Formula, Symmetry, Method, Theoretical excess of the optical onset over the energy gap [eV], Direct absorption onset at α = 10 μm⁻¹ [eV], Direct absorption coefficient at 589 nm [per μm], Ideal solar cell efficiency for a 0.5 μm thick absorber with direct absorption only [%]
CoCmO3, R-3c, r²SCAN+U shifted to the HSE06 gap, 0.24, 3.32, 0.00, 6.5